[RPBE//r²SCAN+rVV10] silicon (100) surface in the 2×1 reconstruction with one chlorine atom at each end of every dimer, etch step (*Si)2SiCl2 + HF(g) → (*Si)SiCl2F + *SiH (HF breaking the Si-Si back bond; once the site has reacted with 1 Cl2), 1.18 nm² surface cell (remark: r2SCAN+rVV10 missed its lab check on barriers; includes the strain of a crowded layer): E_act (adsorbed reactants → TS) = 1.44 eV, relative TS energy (separated reactants = 0) = 1.50 eV, reverse barrier = 2.80 eV, overall energy barrier (largest rise from any state to a later one) = 1.50 eV
[RPBE//r²SCAN+rVV10] (101)-oriented SiO₂ in the α-cristobalite phase with a surface NH₂ concentration of 4.9/nm², reaction N-H* + HfCl4 → N-HfCl3* + HCl (first ligand exchange), 1.63 nm² surface cell (remark: r2SCAN+rVV10 missed its lab check on barriers; the surface is metastable, as it has a lower form): barrier height referenced to the adsorbed state = 1.13 eV, saddle-point energy relative to the separated reactants = 1.08 eV, reverse barrier height with respect to the products in their adsorbed state = 0.17 eV, overall activation energy, largest rise from any state to a later one, with desorption included = 1.13 eV